Simulation summary

[PBE] B1 NaCl: Voigt–Reuss–Hill shear modulus = 14.28 GPa, polycrystalline Young's modulus (Hill) = 35.69 GPa, second-order elastic constant C11 = 47.90 GPa, second-order elastic constant C12 = 11.74 GPa, second-order elastic constant C44 = 12.18 GPa [experimental value: shear modulus = 15 GPa (300 K), Young's modulus = 40 GPa (polycrystal, hot forged), C11 = 48.7 GPa (cubic, single crystal, 298 K), C12 = 12.6 GPa (single crystal, 300 K, adiabatic, ultrasonic), C44 = 12.6 GPa (rocksalt, single crystal, adiabatic)]